ωB97M-V//r2SCAN+rVV10 predicts that the reaction O-H* + Hf(NMe2)4 → O-Hf(NMe2)3* + HNMe2 (first ligand exchange) on 4H-SiC(0001), with one OH on each top Si atom (0.98 nm² cell) (remark: not checked against measurements; on the hexagonally stacked one of this polytype's two terraces) has an adsorption energy before reaction (negative if bound) of -0.92 eV and a reaction energy for the lowest-energy site found, between separated reactants and separated products of -2.19 eV.